First-principles data

formula & symmetry & case & method & remark & workfunction [eV] \\
\hline
NiNb$_{2}$S$_{4}$Se$_{2}$ & - & antimony dopant on a sulfur site (SbS) (next to 3 Nb) in a sheet, on 1 of 12 sublattice sites & BEEF-vdW & doubtful & 5.29 \\
Ru-Rh-Pt compound Ru$_{3}$RhPt$_{2}$ & P3m1, #156 & (11-20) face, thickness t = 8.1 Å & DFT (r2SCAN) & - & 4.80 \\
HfZr$_{2}$CN$_{2}$(100) surface & I4/mmm, #139 & thickness t = 9.7 Å & hybrid DFT (HSE06) & - & 2.79 \\
hafnium tin sulfide HfSn$_{2}$S$_{6}$ & - & indium dopant on a tin site (InSn) in a sheet, on 1 of 8 sublattice sites & r2SCAN+rVV10 & - & 7.16 \\
rutile-type iridium oxide(101) surface & - & thickness t = 7.7 Å & DFT (PBEsol) & - & 5.23 \\
Hf-Zr-Pd-In compound HfZrPd$_{4}$In$_{2}$ & P-6m2, #187 & (11-20) face, thickness t = 6.7 Å & hybrid DFT (HSE06) & - & 4.35 \\
copper disulfide(11-20) surface & R-3m, #166 & thickness t = 12.7 Å & vdW-DF-C09 & - & 5.01 \\
Sr-Pd-In compound Sr$_{2}$PdIn$_{2}$ & C2/m, #12 & (001) face, thickness t = 11.0 Å & r2SCAN+SOC & - & 3.09 \\
Bi$_{2}$In$_{3}$SbTe$_{9}$ & - & neutral bismuth vacancy defect (VBi) in a sheet, 30 atoms per supercell & DFT (r2SCAN) & doubtful & 4.77 \\
copper germanium telluride & - & (010)-oriented slab, thickness ≈ 13 Å, S substituted for the outermost Te & vdW-DF-C09 & - & 4.83 \\
V-Mo-Cr compound V$_{2}$MoCr & Fm-3m, #225 & (110) face, thickness t = 12.6 Å & MS0 & - & 4.68 \\
CaAuInGa & Cmc21 & (010) surface, 5.3 Å film & DFT (PBEsol) & - & 3.29 \\